Computed values

TiWMoReS8 [Pmm2, No. 25] by DFT (r2SCAN) (remark: doubtful: it includes the strain energy of another functional's geometry) -> mixing enthalpy with respect to Pmm2 W2MoReS8 and Pmm2 Ti2MoReS8 -64.92 meV per atom